{"formula": "non-crystalline InGaZnO4", "case": "O atom (bonded to 2 In, 1 Ga and 1 Zn; 3.41 Å from the defect) at interstitial H (charge -1; as H on metal; nearest metals Zn at 1.7 Å, In at 1.9 Å, Zn at 2.7 Å, In at 2.9 Å and Ga at 3.3 Å)", "xc": "LAK on r²SCAN geometries", "remark": "such values missed their lab check; a learned potential made the glass; usually not the lowest form at this charge; includes a lasting rearrangement of the glass", "¹⁷O quadrupole coupling constant (C_Q) [MHz]": 1.27}
{"formula": "adsorbed Mo monomer on a pseudomorphic Ag double layer on Ru(0001)", "xc": "transition-state theory on RPBE", "remark": "not checked against measurements; a lower route may have been missed; a lower site may have been missed; the adatom is metastable, as it's lower once it enters or rearranges the surface; the added element's arrangement is assumed; the prefactor is assumed, and may be tenfold off", "single-path hopping rate in the most favorable direction at 25 °C [s⁻¹]": 2.2e+08, "single-path hopping rate in the most favorable direction at 100 °C [s⁻¹]": 2.2e+09, "single-path hopping rate in the most favorable direction at 250 °C [s⁻¹]": 3.2e+10, "single-path hopping rate in the most favorable direction at 400 °C [s⁻¹]": 1.5e+11}
{"formula": "initially bare rutile TiO2(110), after adsorbing 3.5 HBr per nm²", "case": "1.15 nm² cell", "xc": "r²SCAN+rVV10", "remark": "sensitive to the slab's thickness", "Q_Bader (mean) of added H bound to 1 O [e]": 0.62, "d(H-O), mean for added H bonded to 1 O [Å]": 0.977}
{"formula": "H-covered Si0.5Ge0.5(100)-(2×1) in which both atoms of every dimer carry one H each", "case": "reaction Si-H* + Hf(NMe2)4 → Si-Hf(NMe2)3* + HNMe2 (Hf(NMe2)4 = tetrakis(dimethylamido)hafnium), 1.22 nm² cell", "xc": "r²SCAN+rVV10", "remark": "one random arrangement of the alloy", "dTS(H–N) of the bond formed in the reaction [Å]": 1.32, "dTS(Hf–Si) of the bond formed in the reaction [Å]": 4.43, "dTS(Si–H) of the bond cleaved in the reaction [Å]": 1.82, "lower bound on ν_imag of the transition state [cm^-1]": 911}
{"formula": "homolytic cleavage of the Cl–H bond in gaseous HCl", "xc": "PBE0-D3(BJ)//ωB97X-D3(BJ)", "remark": "not checked against measurements", "BDE(0 K) [eV]": 4.30}
{"formula": "CuAl2", "sg": "I4/mcm", "case": "free-standing 0.75 nm thick (101) film, 12 atomic layers, both faces Al-terminated and cut 0.34 Å above the next Cu layer, 300 K, current along [1-1-1]", "xc": "RPBE on rescaled r²SCAN geometries", "remark": "not checked against measurements", "conductance per unit width in the ballistic limit (Fermi energy shifted by -0.2 eV) [G₀/nm]": 6.50, "conductance per unit width in the ballistic limit (Fermi energy shifted by -0.1 eV) [G₀/nm]": 6.05, "conductance per unit width in the ballistic limit (Fermi energy shifted by +0.1 eV) [G₀/nm]": 6.97, "conductance per unit width in the ballistic limit (Fermi energy shifted by +0.2 eV) [G₀/nm]": 7.72}
{"formula": "uncovered (111) face of iridium", "case": "C atom (in C6H14NSi; bonded to H, N and 2 C; one of 2 alike) of reacted SiH3(NiPr2) (split into C6H14NSi (on Ir) and 3 × H (on Ir)), coverage 0.98 per nm²", "xc": "r²SCAN ΔSCF on r²SCAN+rVV10 geometries", "remark": "not checked against measurements; other products may be lower", "initial-state part of the C 1s shift (relative to C bonded to H, N and 2 C in gaseous SiH3(NiPr2), after adding the adsorbate-free surface's work function) [eV]": 1.46}
{"formula": "amorphous In-Ga-Zn oxide (In:Ga:Zn = 1:3:6)", "case": "Zn atom (bonded to 4 O; 2.47 Å from the defect) at interstitial H (charge -1; as a hydroxyl; nearest metals Zn at 2.5 Å, Zn at 2.5 Å, Zn at 2.6 Å, Zn at 2.8 Å and Zn at 3.0 Å)", "xc": "r2SCAN", "remark": "not checked against measurements; a learned potential made the glass; it may ionize in a larger cell; metals trap two of the electrons, and in HSE06 such forms are almost never as stable as charge +1; without the cell's charged background, about 0.2 eV higher per unit of positive charge; with the core hole its sign may differ", "Zn 1s binding energy shift without final-state effects, relative to the Zn average in the defect-free film [eV]": -0.42, "Zn 1s binding energy shift without final-state effects, relative to the same atom in the absence of the defect [eV]": 0.24}
{"formula": "TiN(001)/m-ZrO2(010)/TiN(001) stack with 5.5 extra O atoms per nm²", "case": "La on Zr's site (2.8 Å into the monoclinic ZrO2(010) from the electrode's outer plane; nearest its centre are La at 0.0 Å, O at 2.2 Å and O at 2.3 Å) in a stack", "xc": "PBEsol on r²SCAN geometries", "remark": "atoms' shifts narrowly missed their lab check; one small model of the interface; includes a wider rearrangement of the stack", "mean initial-state Zr 3d core-level shift (CLS) in binding energy due to the defect for 2 atoms at 3.5 Å from its centre (higher in value of 2 inequivalent sets there) [eV]": -0.19, "defect-induced O 1s BE shift in the initial-state approximation (one atom, 3.5 Å from the defect center) [eV]": -0.09, "defect-induced Ti 2p BE shift in the initial-state approximation (one atom, 3.5 Å from the defect center) [eV]": -0.07}
{"formula": "Cu", "sg": "Fm-3m", "case": "Ti-H pair (Ti on Cu's site and interstitial H), 108-site supercell, 1.96 Å apart, sharing 4 host neighbours, H beside 5 Cu", "xc": "r2SCAN", "closest H-Cu contact [Å]": 1.76}
{"formula": "the gas-phase reaction SnH3(SMe) → SnH3 + SMe", "xc": "PBE0-D3(BJ)", "d(Sn-S) to the leaving ligand in the reactant [Å]": 2.396, "total Wiberg-Mayer bond index to the leaving ligand": 0.94, "k_rel (relaxed force constant) of the bond undergoing dissociation [N/m]": 195, "Bader charge of the leaving ligand in the reactant [e]": -0.43, "vertical bond dissociation energy, electronic energy only [kJ/mol]": 293}
{"formula": "Al(CH3)F/W(110)", "xc": "r²SCAN+rVV10//rev-vdW-DF2", "remark": "the same calculation in rev-vdW-DF2 missed its lab check; some starts fell apart, so it may be short-lived", "reaction energy to form it from solid aluminum and gaseous CH4, HF and H2 [eV]": -2.40}
{"formula": "methyl-functionalized amorphous SiO2 (model of SiOCH) with 2.8 Si-CH3/nm² and 1.4 OH/nm²", "case": "acetone adsorbed, 1.45 nm² cell", "xc": "ωB97M-V//r²SCAN+rVV10", "remark": "not checked against measurements; one patch of a glass that a learned potential made; the slab may have a lower form", "adsorption energy for molecular (undissociated) adsorption, negative if favorable [eV]": -0.84}
{"formula": "LaF3 (0001)", "case": "ligand transfer F* + SiCl4 → Cl* + SiFCl3, which hands Cl to a top La atom (originally bonded to 9 F; already with 1 Cl in place of as many F), 1.33 nm² cell", "xc": "transition-state theory on HSE06-D3(BJ)//r²SCAN+rVV10", "remark": "r2SCAN+rVV10 missed its lab check on barriers; other bonds change too; the barrier may be largely the molecule's release from another site", "log10 of the reaction rate per free site (s⁻¹) from the gas at 1 Torr and 150 °C": 4.3, "log10 of the reaction rate per free site (s⁻¹) from the gas at 1 Torr and 250 °C": 3.7, "log10 of the reaction rate per free site (s⁻¹) from the gas at 1 Torr and 350 °C": 3.3, "log10 of the surface reaction rate constant in s⁻¹ at 150 °C, from the adsorbed state": 7.2, "log10 of the surface reaction rate constant in s⁻¹ at 250 °C, from the adsorbed state": 8.2, "log10 of the surface reaction rate constant in s⁻¹ at 350 °C, from the adsorbed state": 8.8}
{"formula": "a-InGaZnO (In:Ga:Zn = 2:1:1) with one O atom replaced by F", "case": "at an O site originally bonded to Ga at 1.87 Å, In at 2.05 Å, In at 2.14 Å, Fermi level at the conduction band minimum, against ½F2 and ½O2", "xc": "HISS", "remark": "a learned potential made the glass; not checked against measurements; one site in one model; includes a lasting rearrangement of the glass", "charged-state formation energy (q = -1) [eV]": 0.26}
{"formula": "aluminum nitride", "case": "missing nitrogen atom (VN), net spin 0 μB at charge -1 and 1 μB at charge -2", "xc": "HSE06", "remark": "the spin is unsure; a lower electronic state was found; such values missed their lab check", "reorganisation energy λ for q = -1, starting at the q = -2 equilibrium geometry [eV]": 1.00, "electron–phonon coupling strength (Huang–Rhys factor) in charge state -1, from the geometry of charge state -2": 25, "energy of the effective phonon mode at charge -1, 1D configuration coordinate for the -1/-2 transition [meV]": 34, "reorganisation energy λ for q = -2, starting at the q = -1 equilibrium geometry [eV]": 0.89, "electron–phonon coupling strength (Huang–Rhys factor) in charge state -2, from the geometry of charge state -1": 22, "energy of the effective phonon mode at charge -2, 1D configuration coordinate for the -1/-2 transition [meV]": 34}
{"formula": "H-covered Si(110) surface, apart from the reacting sites", "case": "reaction SiH2Cl2(g) → SiHCl2* + H* (dissociative adsorption) at two top atoms that surface each other across a trough (bare Si and bare Si), 1.25 nm² cell", "xc": "r²SCAN+rVV10", "remark": "this method missed its lab check on barriers; a barrierless path may exist", "activation energy from the adsorbed state [eV]": 0.06, "transition-state energy relative to the separated reactants [eV]": -0.22, "reverse activation barrier Ea(rev) [eV]": 2.11, "overall activation energy, largest rise from any state to a later one [eV]": 0.06}
{"formula": "amorphous Ga2O3", "case": "O atom (bonded to 3 Ga at 1.83 to 1.99 Å) (the lower in coupling of 2 such), defect-free, quenched sample 4", "xc": "LAK on r²SCAN geometries", "remark": "such values missed their lab check; a learned potential made the glass", "¹⁷O quadrupole coupling constant (C_Q) [MHz]": 4.50}
{"formula": "the gas-phase ion-pair formation e⁻ + GeCl3(Me-amd) → GeCl3⁻ + Me-amd⁺ (rearranged) + e⁻", "case": "Me-amd: N,N'-dimethylacetamidinato", "xc": "ωB97M-V//ωB97X-D3(BJ)", "remark": "not checked against measurements", "Eth (thermochemical, 0 K) [eV]": 7.61}
{"formula": "zinc blende GaN with B on 25% of the cation sites", "case": "stress-free, one quasi-random Ga36B12N48 cell", "xc": "r²SCAN+rVV10", "remark": "not checked against measurements", "ΔE relative to wurtzite [meV per formula unit]": 13.5}
{"formula": "oxygen vacancy near the a-HfO2/a-Al2O3 interface", "case": "0.9 Å into the amorphous Al2O3 from interface 1, total charge +1, reaction: H in the O vacancy → the vacancy + H on a nearby anion", "xc": "HSE06", "remark": "one path at one site in one model; not checked against measurements", "Ea (forward) [eV]": 3.03}
{"formula": "H_i in a-In-Zn-O (In:Zn = 2:1)", "case": "168-atom sample no. 1", "xc": "r²SCAN + transition-state theory", "remark": "a learned potential made the glass; not checked against measurements", "hydrogen/deuterium diffusion coefficient ratio, DH/DD, at 100 °C": 1.6, "hydrogen/deuterium diffusion coefficient ratio, DH/DD, at 200 °C": 1.5, "hydrogen/deuterium diffusion coefficient ratio, DH/DD, at 300 °C": 1.5, "hydrogen/deuterium diffusion coefficient ratio, DH/DD, at 400 °C": 1.4}
{"formula": "C2F6 → C2F5 + F (gas phase)", "case": "parent molecule: hexafluoroethane", "xc": "CCSD(T)//ωB97X-D3(BJ)", "remark": "not checked against measurements", "BDE(0 K) [eV]": 5.37}
{"formula": "zirconium diboride", "sg": "P6/mmm, #191", "case": "vacancy-assisted molybdenum migration, on Zr's site, paired with a vacancy of Zr", "xc": "r2SCAN", "remark": "this method missed its lab check; may not be converged with the cell's size", "activation energy of diffusion at a fixed vacancy concentration [eV]": 5.73}